At the r2SCAN+rVV10 level, the band of the Hf-O stretch of OH bonded to Ga and Hf (mixed with the skeletal bend at Ga bonded to two C and two O; one mode per cell) at the reacting site after the step Hf-O-H* + GaMe3 → Hf-O-GaMe2* + CH4 (earlier: HfCl4 binds at O-H and loses Cl as HCl, then H2O replaces the grafted group's Cl with OH, releasing HCl (three times)) on hydroxylated (101) face of α-cristobalite SiO2 with 4.9 OH nm⁻² present as single silanols (simulation cell of 1.6 nm²) (remark: not checked against measurements; the product may have lower forms) shows an IIR per cell (E ⊥ surface) of 43 km/mol.